Simulation summary

When a (110)-oriented surface of CdGeN2 [I-42d] (5.2 Å film) is calculated with PET-OMat-S (machine-learned potential), the γ_surf is 1.4 J/m2. When a (110)-oriented surface of AgInSn [F-43m] (11.7 Å film) is calculated with DFT (PBEsol), the γ_surf is 0.6 J/m2. When the (100) surface of Nb8Ir [I4/mmm] (4.8 Å film) is calculated with hybrid DFT (HSE06) (remark: doubtful: it includes the strain energy of another functional's geometry), the γ_surf is 2.9 J/m2. When a (100)-oriented surface of Mg2LaZn4 [I4/mmm] (6.9 Å film) is calculated with BEEF-vdW (remark: doubtful: it includes the strain energy of another functional's geometry), the γ_surf is 1.0 J/m2. When a (110)-oriented surface of AgCuAl3 [I4mm] (4.0 Å film) is calculated with hybrid DFT (HSE06) (remark: doubtful: it includes the strain energy of another functional's geometry), the γ_surf is 1.1 J/m2. We ran DFT-LDA on a (110)-oriented surface of B19 WIr [Pmma] (10.5 Å film) (remark: doubtful: it includes the strain energy of another functional's geometry) and found that its γ_surf is 3.8 J/m2. When a (11-20)-oriented surface of ZnSiO3 [R3m] (7.8 Å film) is calculated with optPBE-vdW (remark: doubtful: it includes the strain energy of another functional's geometry), the γ_surf is 0.0 J/m2. When the (100) surface of InGaAl2O6 [C2/c] (8.0 Å film) is calculated with DFT (r2SCAN), the γ_surf is 0.5 J/m2.